Calculated properties

At the r2SCAN meta-GGA level, the (10-11) surface of CaZn2F6 (P-31m) (ending in F over F and Zn) shows an outward displacement of the outermost F atoms relative to the slab centre of -0.06 Å.

At the r²SCAN+U level, the (001) surface plane of monoclinic FeNbO₄ (C2/m) (outermost layer O, subsurface O and FeO) shows an outward displacement of the outermost O atoms relative to the slab centre of 0.02 Å.

According to r²SCAN+rVV10, the (110) surface plane of tetragonal AgTe₂Se (I4mm) (outermost layer AgTe₂Se, subsurface AgTe₂Se) has an outward displacement of the outermost Se atoms relative to the slab centre of -0.14 Å and an outward displacement of the outermost Ag atoms relative to the slab centre of -0.14 Å.

At the r2SCAN meta-GGA level, the (100) surface plane of tetragonal LaCoGe₃ (I4mm) (outermost layer LaCoGe₃, subsurface LaCoGe₃) shows an outward displacement of the outermost La atoms relative to the slab centre of -0.11 Å, an outward displacement of the outermost Co atoms relative to the slab centre of -0.22 Å and an outward displacement of the outermost Ge atoms relative to the slab centre of 0.07 Å.

At the r²SCAN+rVV10 level, the (110) surface plane of tetragonal Ca₄BiSbO (I4mm) (outermost layer a half layer of Ca, subsurface Ca₂BiSbO) shows an outward displacement of the outermost Ca atoms relative to the slab centre of -0.26 Å.

According to r2SCAN meta-GGA, the (111) surface of MnRh (Pm-3m) (ending in half a plane of Rh over Mn) has an outward displacement of the outermost Rh atoms relative to the slab centre of -0.32 Å.

At the r2SCAN meta-GGA level, the (100) surface plane of orthorhombic La₂Ni₂In (Pbam) (outermost layer La, subsurface Ni) shows an outward displacement of the outermost La atoms relative to the slab centre of -0.16 Å.

At the r²SCAN+rVV10 level, the (10-2) surface plane of monoclinic SnPO₃F (P2₁/c) (outermost layer F (out of OF), subsurface O (out of OF) and O) shows an outward displacement of the outermost F atoms relative to the slab centre of 0.02 Å.

At the r2SCAN meta-GGA level, the (010) surface plane of orthorhombic NiAl₃ (Pnma) (outermost layer Al, subsurface NiAl) shows an outward displacement of the outermost Al atoms relative to the slab centre of -0.19 Å.

At the r2SCAN meta-GGA level, the (100) surface plane of orthorhombic ScPtGe (Pnma) (outermost layer a half layer of Sc, subsurface PtGe) shows an outward displacement of the outermost Sc atoms relative to the slab centre of -0.40 Å.

At the r²SCAN+rVV10 level, the (101) surface plane of tetragonal ordered Mg₀.₅Zn₀.₅Se (I-42d) (outermost layer a half layer of Se, subsurface Zn) shows an outward displacement of the outermost Se atoms relative to the slab centre of 0.10 Å.

According to r²SCAN+rVV10, the (001) surface of Ba2SrSnSe4 (P2/m) (ending in half a plane of BaSn over 2 Se) has an outward displacement of the outermost Sn atoms relative to the slab centre of -0.55 Å and an outward displacement of the outermost Ba atoms relative to the slab centre of -0.19 Å.

According to r2SCAN meta-GGA, the (01-12) surface plane of rhombohedral Hf₂MnFe₃ (R-3m) (outermost layer a half layer of MnFe, subsurface Hf) has an outward displacement of the outermost Fe atoms relative to the slab centre of -0.20 Å and an outward displacement of the outermost Mn atoms relative to the slab centre of -0.01 Å.

At the r2SCAN meta-GGA level, the (001) surface of Zn3Al5 (P4/mmm) (ending in half a plane of Zn over Zn and Al) shows an outward displacement of the outermost Zn atoms relative to the slab centre of -0.42 Å.

According to r2SCAN meta-GGA, the (210) surface plane of orthorhombic TaNiP (Pnma) (outermost layer P, subsurface Ta) has an outward displacement of the outermost P atoms relative to the slab centre of 0.03 Å.

At the r2SCAN meta-GGA level, the (101) surface plane of n = 2 Ruddlesden–Popper Sr₃Ti₂O₇ (outermost layer a half layer of O, subsurface TiO, O and Sr) shows an outward displacement of the outermost O atoms relative to the slab centre of -0.14 Å.

According to r2SCAN meta-GGA, the (010) surface plane of orthorhombic SnO₂ (Pbcn) (outermost layer 2 O, subsurface 2 Sn) has an outward displacement of the outermost O atoms relative to the slab centre of 0.09 Å.

At the r2SCAN meta-GGA level, the (10-10) surface plane of hexagonal Ni₆Si₂B (P-62m) (outermost layer Ni, subsurface Si) shows an outward displacement of the outermost Ni atoms relative to the slab centre of -0.13 Å.

According to r2SCAN meta-GGA, the (010) surface plane of monoclinic SrGa₂O₄ (P2₁/c) (outermost layer O, subsurface 2 O) has an outward displacement of the outermost O atoms relative to the slab centre of -0.22 Å.

According to r2SCAN meta-GGA, the (001) surface plane of tetragonal Fe₂AuAl₃ (P4/mmm) (outermost layer a half layer of Au, subsurface Al) has an outward displacement of the outermost Au atoms relative to the slab centre of -0.16 Å.

At the r2SCAN meta-GGA level, the (11-1) surface plane of monoclinic Sn₃(P₂O₇)₂ (P2₁/c) (outermost layer O, subsurface SnO, P and SnO) shows an outward displacement of the outermost O atoms relative to the slab centre of -0.62 Å.

According to r2SCAN meta-GGA, the (101) surface plane of orthorhombic Nd₂Ni₂Al (Immm) (outermost layer a half layer of Al, subsurface Nd) has an outward displacement of the outermost Al atoms relative to the slab centre of -0.34 Å.

At the r²SCAN+rVV10 level, the (211) surface of BaSe (Pm-3m) (ending in half a plane of BaSe over BaSe) shows an outward displacement of the outermost Ba atoms relative to the slab centre of 0.54 Å and an outward displacement of the outermost Se atoms relative to the slab centre of 0.58 Å.

According to r2SCAN meta-GGA, the (001) surface of L10 MnPd (P4/mmm) (ending in half a plane of Mn over Pd) has an outward displacement of the outermost Mn atoms relative to the slab centre of -0.24 Å.

According to r²SCAN+rVV10, the (100) surface plane of monoclinic KOH·4H₂O (P2₁/c) (outermost layer H, subsurface OH₂) has an outward displacement of the outermost H atoms relative to the slab centre of 0.24 Å.

At the r2SCAN meta-GGA level, the (110) surface of Ag2BeSnS4 (I-42m) (ending in half a plane of Ag over S) shows an outward displacement of the outermost Ag atoms relative to the slab centre of -1.02 Å.

At the r2SCAN meta-GGA level, the (101) surface plane of orthorhombic SrBiO₂Br (Cmcm) (outermost layer SrBiO₂Br, subsurface SrBiO₂Br) shows an outward displacement of the outermost O atoms relative to the slab centre of 0.04 Å, an outward displacement of the outermost Sr atoms relative to the slab centre of -0.03 Å, an outward displacement of the outermost Bi atoms relative to the slab centre of -0.12 Å and an outward displacement of the outermost Br atoms relative to the slab centre of -0.34 Å.

At the r²SCAN+rVV10 level, the (010) surface of Ba2Al2S5 (C2/c) (ending in S over 2 S) shows an outward displacement of the outermost S atoms relative to the slab centre of 0.08 Å.

According to r²SCAN+rVV10, the (100) surface plane of anti-Th3P4-type La₄Bi₃ (outermost layer a half layer of Bi, subsurface 2 La) has an outward displacement of the outermost Bi atoms relative to the slab centre of -0.14 Å.

At the r²SCAN+rVV10 level, the (110) surface of ZnTe (F-43m) (ending in ZnTe over ZnTe) shows an outward displacement of the outermost Zn atoms relative to the slab centre of -0.55 Å and an outward displacement of the outermost Te atoms relative to the slab centre of 0.20 Å.

According to r2SCAN meta-GGA, the (011) surface plane of orthorhombic La₂Ni₂Zn (Immm) (outermost layer La, subsurface Ni) has an outward displacement of the outermost La atoms relative to the slab centre of 0.05 Å.

According to r²SCAN+rVV10, the (20-1) surface plane of monoclinic Ga₂Se₅ (C2/m) (outermost layer Se, subsurface Se and Ga) has an outward displacement of the outermost Se atoms relative to the slab centre of -0.02 Å.